Q: What does MACE-MPA-0 (machine-learned potential) give for tetragonal SrNi2Si2 in I4/mmm?
A: The enthalpy of formation is -0.56 eV per atom.

Task: estimate the MACE-MPA-0 (machine-learned potential) result for tetragonal CaPb2SnTe4 in P4/mmm (+2.4% (001) biaxial strain).
Answer: atomic volume 35.7 Å3/atom

Task: estimate the DFT (r2SCAN) result for CoPb2 in I4/mcm.
Answer: D_calc 12.69 g/cc, ⟨dNN⟩ 2.836 Å, a 6.613 Å, c lattice constant 5.666 Å and average distance between Pb and its 15 nearest neighbours 3.285 Å

Q: What does hybrid DFT (HSE06) give for orthorhombic Ca2Mg2SiGe in Pmc21 (constrained to the Sr2Mg2SiGe lattice)?
A: The computed Eg is 0.37 eV.

Task: estimate the DFT (r2SCAN) result for trigonal Ga5Al3N6As2 in P3m1.
Answer: K0 141 GPa

Task: estimate the hybrid DFT (HSE06) result for cubic LaOH in F-43m.
Answer: computed Eg 4.77 eV

Q: What does MACE-MPA-0 (machine-learned potential) give for trigonal SrLaPt2Ga2 in P-3m1?
A: The isotropic shear modulus μ (Hill approximation) is 19.38 GPa, the VRH Young's modulus is 52.63 GPa, the elastic stiffness c11 is 114.1 GPa, the elastic stiffness c12 is 79.53 GPa, the elastic stiffness c13 is 48.34 GPa and the elastic stiffness c33 is 53.53 GPa.

Q: What does PET-MAD-S 1.6 (machine-learned potential) give for tetragonal Ti2VCu in P42/mmc?
A: The K0 is 118 GPa.

Q: What does DFT-PBEsol give for CdPtF6 in R-3 (remark: without LO-TO splitting)?
A: The highest-frequency Γ mode without LO–TO splitting is 599 cm-1.

Q: What does DFT-PBEsol give for triclinic Cs4TlI3Cl2 in P1?
A: The polycrystalline shear wave velocity is 1.088 km/s and the θD from the mean sound velocity is 99.79 K.

Task: estimate the DFT (r2SCAN) result for Hf3Nb3Au2 in R32.
Answer: enthalpy of formation -0.27 eV per atom

Task: estimate the HSE06+D3 result for solid hydrogen peroxide (HO) in P41212 (pressurized to 2 GPa).
Answer: computed minimum direct energy gap 7.354 eV

Task: estimate the PET-MAD-S 1.6 (machine-learned potential) result for orthorhombic Ti3Ru in Immm (+1% (001) biaxial strain) (remark: without LO-TO splitting).
Answer: highest-frequency Γ mode without LO–TO splitting 277 cm-1

Task: estimate the DFT-PBEsol result for rhombohedral Zn2ZrTiO6 in R3.
Answer: lowest ω_opt(Γ) (< 0 if imaginary) 102.7 cm-1, direction-averaged optical dielectric constant 5.682, n∞ (orientational average) 2.384 and signed birefringence (nε − nω) -0.071

Task: estimate the PBEsol+D3(BJ) result for BeCd3Te2Se2 in Cmm2.
Answer: polycrystalline shear wave velocity 1.768 km/s and θD from the mean sound velocity 197.8 K

Q: What does hybrid DFT (HSE06) give for 4H hexagonal elemental silver (-2% (0001) biaxial strain) (remark: without LO-TO splitting)?
A: The highest-frequency Γ mode without LO–TO splitting is 151 cm-1.